Simulation summary

* gaseous BMe3(NHMe2), name: (dimethylamine)trimethylboron: ωB97M-V//ωB97X-D3(BJ) C 2p character of the vertically ionized orbital 63 %, B 2p character of the vertically ionized orbital 18 %, H 1s character of the vertically ionized orbital 13 %, C 2s character of the vertically ionized orbital 4 %, √⟨r²⟩ of the orbital emptied upon vertical ionization 1.8 Å